Simulation summary

Within ωB97M-V//r²SCAN+rVV10, the reaction HfH* + 3 F* → Hf vacancy + HfHF3(g) at a top Hf atom (originally bonded to 6 F; already out on the surface, 6.3 Å from its lattice site) on F-terminated m-HfO2(-111) (18.3 F nm⁻²) (with surface reconstruction, 1.31 nm² surface cell) (remark: not checked against measurements; the surface has many rebuilt forms, and lower ones may exist; the surface is metastable, as it has a lower form) is found to have a desorption energy of the volatile etch product of 2.29 eV.

The reaction Al(C2H5)2* + F* → Al vacancy + AlF(C2H5)2(g) at a top Al atom (originally bonded to 6 F) on α-AlF3(01-12), six-coordinated site (1.92 nm² surface cell) was studied in r²SCAN+rVV10 (remark: not checked against measurements; a state may be metastable), where its desorption energy of the volatile etch product equals 4.08 eV.

Within r²SCAN+rVV10, the reaction Zr(NH3)* + 4 F* → Zr vacancy + ZrF4(NH3)(g) at a top Zr atom (originally bonded to 6 F) on amorphous ZrF4 (1.39 nm² cell) (remark: not checked against measurements; one site of one small amorphous model) is found to have a desorption energy of the volatile etch product of 3.41 eV.

The reaction Mg(SMe2)* + 2 Cl* → Mg vacancy + MgCl2(SMe2)(g) at a top Mg atom (originally bonded to 5 Cl) on MgCl2(10-14) (1.56 nm² surface cell) was studied in r²SCAN+rVV10 (remark: not checked against measurements), where its desorption energy of the volatile etch product equals 3.26 eV.

Within RPBE//r²SCAN+rVV10, the reaction Sn(C2H5)2* + 2 F* → Sn vacancy + SnF2(C2H5)2(g) at a top Sn atom (originally bonded to 5 O and 1 F) on fluorinated (110) surface of rutile SnO2 bearing 9.3 F atoms per nm² (1.29 nm² surface cell) (remark: not checked against measurements; a state may be metastable; sensitive to the slab's thickness) is found to have a desorption energy of the volatile etch product of 0.90 eV.